With r²SCAN+U, we obtain for GaIn7Fe6O21 (P63/m) a rigidity modulus of 76 GPa and a tensile modulus of 201 GPa.

Calculations on RuTlO4 (P21/c) with DFT-HSE06 yield a magnetic moment of 0.00 μB/atom.